Calculated properties

crystal & symmetry & case & method & remark & result & measured \\
\hline
interfacial Ti at coincident Cu(111)/w-AlN(0001) (Al-terminated) & - & one solute atom per 0.72 nm², with AlN strained -2.2% and -2.2% to fit a 13:9 surface-cell match at 13.9° rotation & r2SCAN & not checked against measurements; an idealized interface, with no sites tried inside the AlN; the conductor would break within itself first & free-surface segregation energy from a substitutional site in bulk Cu (negative if bound) (solute on the Cu fracture surface) -0.19 eV & - \\
ScCp2Cl adsorbed on Al/Sc-terminated Al3Sc(111) precovered with 3.4 CH3CH(CH2)CH3 per nm² & - & surface cell area 2.03 nm² & rev-vdW-DF2 & - & net Bader charge on the adsorbate -0.05 e; work function change on adsorption -0.29 eV; highest harmonic wavenumber of the adsorbate 3154 cm-1 & - \\
bixbyite indium(III) oxide & - & magnesium dopant on an indium site next to a silicon dopant on an indium site, charge +1, spin 1/2, on the In site with 6 O at a mean 2.18 Å and the In site with 6 O at a mean 2.19 Å, about C1 symmetry, nucleus: O with 1 Si at 1.68 Å and 1 In at 2.34 Å, 2.62 Å from the atom with the most spin & PBEsol on HSE06 geometries & a lower, rearranged state exists & isotropic ¹⁷O hyperfine coupling a -2.83 MHz; axial ¹⁷O hyperfine coupling b (A∥ = a + 2b) -16.6 MHz; quadrupole coupling eQVzz/h of ¹⁷O -3.51 MHz; net spin on the atom (in its Voronoi cell) 0.103 electrons & - \\
thermal ALD growth of Ir on the Ir(211) substrate with an Ir(MeCp)(chd) half-cycle followed by the O3 half-cycle & - & doses: 10 Pa for 2 s then 100 Pa for 10 s, with 5 s purges, chd: 1,3-cyclohexadiene & a mean-field microkinetic model on rev-vdW-DF2 (worse than guessing on published processes) & this model missed its lab check; every site acts as a step edge in the model; the precursor already loosens a ligand as it lands; the model has no sink for the precursor's carbon, so any that stays limits growth; crowding rests on a rough rule; saturation is unsure, as dense layers rebuild the surface; by-products leave only because the model's crowding weakens their binding; self-limited growth; the outcome rests on a by-product's vapour pressure, which is very unsure; growth that counts as self-limited may still rise with the dose & net Ir growth per cycle (400 °C) 27 atoms/nm² & - \\
amorphous indium-zinc oxide (1:2 In:Zn) & - & O atom (bonded to 1 In and 3 Zn; 3.64 Å from the defect) at an O vacancy (charge 0; the missing O was bonded to 4 Zn; nearest metals Zn at 1.4 Å, Zn at 1.6 Å, Zn at 1.7 Å, Zn at 2.3 Å and Zn at 3.1 Å) & r2SCAN & such values missed their lab check; a learned potential made the glass & quadrupole coupling C_Q of ¹⁷O -1.67 MHz; field-gradient asymmetry η 0.32 & - \\
amorphous indium-zinc oxide (2:1 In:Zn) & - & O atom (bonded to 2 In and 2 Zn; 3.43 Å from the defect) at interstitial H (charge -1; as a hydroxyl; nearest metals Zn at 2.4 Å, In at 2.5 Å, Zn at 2.8 Å, Zn at 2.8 Å and Zn at 2.9 Å) & r2SCAN & not checked against measurements; a learned potential made the glass; it may ionize in a larger cell; metals trap two of the electrons, and in HSE06 such forms are almost never as stable as charge +1; includes a lasting rearrangement of the glass; without the cell's charged background, about 0.2 eV higher per unit of positive charge; with the core hole its sign may differ & initial-state O 1s binding-energy shift (relative to its element's mean in the defect-free film) 0.04 eV; initial-state O 1s binding-energy shift (relative to the same atom without the defect) -0.42 eV & - \\
one iron atom adsorbed on a 1T-phase ZrS2 monolayer & - & - & r2SCAN+rVV10 & this method missed its lab check on barriers; may depend on the cell and k-mesh; assumes that the spin changes freely along the path & hopping diffusion barrier in the easiest direction 1.177 eV & - \\
a regular Hf-O bond near the interface of amorphous HfO2 on amorphous SiO2 (model 2) & - & 0.9 Å into the amorphous HfO2 from interface 1, total charge 0, reaction: among the atoms of Hf-O + H2, a step that breaks Hf-O and H-H and forms Hf-O, Hf-H, Hf-O and O-H & r2SCAN+rVV10 & one path at one site in one model; may include a change elsewhere in the stack; the end differs between HSE06 and r2SCAN; not checked against measurements & energy of the final state relative to the neutral site alone and H2 in the gas 1.58 eV & - \\
the reaction SiH2Cl2* → SiHCl2* + H* on Ru/Si-terminated CsCl-type RuSi(110) precovered with 2.1 tmm per nm² & - & 0.97 nm² cell, tmm: trimethylenemethane & harmonic transition-state theory on rev-vdW-DF2 & this method missed its lab check on clean surfaces' barriers; the surface itself rearranges; the layer rearranges into a higher form than its reference, and a lower one may exist; an adsorbed state may be short-lived; it may split as it lands & log10 of the forward rate constant in s⁻¹ (200 °C) 11.2; log10 of the forward rate constant in s⁻¹ (300 °C) 11.5; log10 of the forward rate constant in s⁻¹ (400 °C) 11.8 & - \\
gaseous SbI3 & - & name: antimony triiodide & binary-encounter-Bethe (BEB) theory on G0W0 levels//ωB97X-D3(BJ) & not checked against measurements & electron energy at the peak of the ionization cross section 51 eV & - \\
substitutional S at the Mo site 4.6 Å below the Si-terminated (10-11) surface of hexagonal MoSi2 & - & sulfur relaxes away from the ideal site & rev-vdW-DF2 & this method missed its lab check on pure metals & substitution energy (S taken from gaseous H2S minus H2, Mo returned to solid Mo) 3.70 eV & - \\
dissociation of adsorbed Rh(CH2CHCH2)(CO)2 to adsorbed Rh(CH2CHCH2)(CO) and CO on the Rh(111) surface with NH preadsorbed at a coverage of 6.0 nm⁻² & - & surface cell area 1.01 nm² & RPBE//rev-vdW-DF2 & the layer rearranges into a higher form than its reference, and a lower one may exist & activation barrier from the adsorbed reactant 0.15 eV; energy of the transition state relative to the gas-phase reactant -0.30 eV; energy of the transition state less that on the clean surface, both relative to the gas 1.11 eV & - \\
the gas-phase abstraction Rh(cod)Cp + Br → Rh(cyclo[CH2CH2CHCHCH2CHCHCH])Cp + HBr & - & cod: 1,5-cyclooctadiene & ωB97M-V//ωB97X-D3(BJ) & this method missed its lab check on transition metals' reaction enthalpies & reaction enthalpy at 298 K 12.9 kJ/mol; Gibbs energy of reaction at 100 °C and 1 bar 0.0 kJ/mol; Gibbs energy of reaction at 200 °C and 1 bar -3.8 kJ/mol; Gibbs energy of reaction at 300 °C and 1 bar -7.7 kJ/mol; Gibbs energy of reaction at 400 °C and 1 bar -11.7 kJ/mol & - \\
interstitial C atom close to the interface between Al2O3 and 4H-SiC(0001) & - & 5.4 Å into 4H-SiC from interface 2, C face (000-1) of 4H-SiC against Al2O3, bonded to 1 C + 2 Si at charge +2 and to 4 Si at charge -2 & HSE06 & one site in one model; its depth differs with its charge; this method missed its lab check & effective correlation energy U (charge +1) 0.74 eV; effective correlation energy U (charge 0) 1.04 eV & - \\
arsenic vacancy near the interface of (110)-oriented In0.5Ga0.5As with Al2O3 & - & 9.1 Å into the In0.5Ga0.5As from interface 2, the lower (110) face of In0.5Ga0.5As against Al2O3, at a site bonded to 2 Ga + 2 In, Fermi level at the VBM of In0.5Ga0.5As, against grey As & HISS & one site in one model; not checked against measurements & formation energy (charge +3) 2.68 eV; formation energy (charge +2) 2.86 eV; formation energy (charge +1) 2.46 eV; formation energy (charge 0) 3.45 eV; formation energy (charge -1) 4.36 eV; formation energy (charge -2) 5.68 eV & - \\
otherwise H-covered diamond(001)-2×1 & - & reaction H(g) + NH2* → NH* + H2(g) (abstraction by a radical) at a surface C atom, a neighbouring C bears H, 1.01 nm² cell & r2SCAN+rVV10 & not checked against measurements & adsorption energy before reaction (negative if bound) -0.11 eV; reaction energy (from the separated reactants to the separated products) -0.38 eV; reaction energy (from the separated reactants to the adsorbed products, before desorption) -0.44 eV; desorption energy of the gaseous product 0.06 eV & - \\
silicon & - & interstitial ruthenium atom, N↑ − N↓ equivalent to 1 μB at q = +1 and 2 μB at q = 0 & HSE06 & - & transition level above valence band (+1/0) 0.11 eV; transition level below conduction band (+1/0) 1.03 eV & Si (Fd-3m): defect level above the valence band = 0.26 eV (for Ru, donor, probably interstitial, activation energy) \\
amorphous SiO2 with 4.1 F per nm² & - & N atom (bonded to 2 C and Hf; N-C 1.44 to 1.46 Å, N-Hf 2.03 Å) of intact adsorbed HfCp(NMe2)3, coverage 0.69 per nm² & HSE06 ΔSCF on r2SCAN+rVV10 geometries & its lab check passed, but had no case like this; one small patch, and a learned potential made the glass; the surface is metastable, as it has a lower form & core-level N 1s binding energy (from the vacuum level of the adsorbate-free surface, calibrated to one measured line) 403.56 eV & - \\
gas-phase protolysis SiH(N(CH3)2)(NH2)2 + NH3 → Si(N(CH3)2)(NH2)3 + H2 & - & - & ωB97M-V//ωB97X-D3(BJ) & this method missed its lab check on activation energies & activation enthalpy at 298 K (from separated reactants, singlet path) 139.9 kJ/mol & - \\
elementary step SiClN(C(CH3)(NCH3))(CH3)* → SiCl* + Me-amd* on CoSi2(110) with mixed Co/Si termination & - & Me-amd: N,N'-dimethylacetamidinate & r2SCAN+rVV10//rev-vdW-DF2 & the same calculation in rev-vdW-DF2 missed its lab check & activation barrier from the adsorbed reactant 0.31 eV & - \\
theta-aluminum oxide & - & interstitial molybdenum atom, ground-state configuration along the migration path & r2SCAN & a rival form or path lies close; the supercell may bias an open shell's anisotropy; not checked against measurements & lowest principal value of the elastic dipole (positive if it expands the crystal) (charge +2, Fermi level at the valence band top) -1.4 eV; middle principal value of the elastic dipole (positive if it expands the crystal) (charge +2, Fermi level at the valence band top) 18.0 eV; highest principal value of the elastic dipole (positive if it expands the crystal) (charge +2, Fermi level at the valence band top) 45.9 eV & - \\
electron-impact appearance of THF⁺ from gaseous WF6(thf), with neutral WF6 and 2 e⁻ as co-products & - & thf: tetrahydrofuran & r2SCAN-D4//ωB97X-D3(BJ) & not checked against measurements & thermochemical threshold energy at 0 K 9.16 eV & - \\
molybdenum & Im-3m & ordered alloy formed by replacing 1 out of every 16 Mo atoms with Sb, neutral Mo15Sb supercell, space group Pm-3m & r2SCAN & good to about 1 Å³ & volume change per Sb atom (from the pure host) 3.8 Å³ & - \\
amorphous indium-gallium oxide (1:5 In:Ga) & - & Ga atom (bonded to 5 O at 1.85 to 2.07 Å), defect-free, melt-quenched sample 8 & r2SCAN with semicore states & such values missed their lab check; a learned potential made the glass & quadrupole coupling C_Q of ⁷¹Ga -15.6 MHz & - \\